Calculated properties

When the cubic FeNi3(110)/hexagonal AlN(11-20) interface is calculated with r2SCAN+rVV10, the shortest distance across is 1.97 Å and the interface dipole is 0.0433 eV.